HSE06 ΔSCF on r²SCAN+rVV10 geometries run on dimerized Si(100) (2×1) fully covered by OH/H pairs, one per dimer, with the OH groups in line along one side of the row, Br atom (bonded to Si of the surface; one of 2 alike) of reacted Br2 (split into 2 × Br (on Si)), 0.85 nm⁻² coverage (remark: not checked against measurements; the surface is metastable, as it has a lower form; other products may be lower) finished: Br 3d5/2 core-electron binding energy shift (ΔCEBE) relative to Br bound to Br in an isolated Br₂ molecule = -3.47 eV